First-principles data

Compound; Symmetry; System; Method; Result; measured
Sr2CaC3S; P2_1; spin polarisation off; r2SCAN; V/N 20 Å³/atom; -
LiCl; P6_3mc; -; r2SCAN; bulk modulus K 26 GPa; LiCl (rock salt, Fm-3m): bulk modulus 31.68 GPa (295 K, adiabatic, ultrasonic pulse)
SrY2Te2Br4; C2/m; -; r2SCAN; magnetization M 0.0 μB/atom; -
Ca3C3S; P21/m; no spin; r2SCAN; ΔEf -0.8 eV per atom; -
CsGeI3; R3m; -; vdW-DF-cx, at 0 K, by one route; spontaneous polarisation 13.6 μC/cm2; -
ReAlSi; P4/mmm; -; PBE; V/N 14 Å³/atom; -
B8 BeSe; -; -; HSE06; theoretical VBM–CBM gap 1.1 eV; BeSe (adamantine, F-43m): band gap 4.3 eV (300 K)
Li3AlF6; R-3c; -; r2SCAN+rVV10; static dielectric constant 5; -
SnGeS3; Cc; -; r2SCAN+rVV10; magnetization M 0.0 μB/atom; -
MgTi2CN2; P6_3/mmc; -; r2SCAN; "density ρ 4.43 g/cc; decomposition energy (negative if stable) 89 meV atom⁻¹; cohesive energy 6.00 eV per atom; total DOS at the Fermi energy 0.11 per eV per atom"; -
AlPS4; P-42c; -; HSE06; theoretical direct band gap 4.11 eV; -
ordered Ba0.875Sr0.125; Im-3m; -; PBEsol, Reuss's bound at 300 K; Reuss-averaged bulk modulus at 300 K (PBEsol) 9.1 GPa; -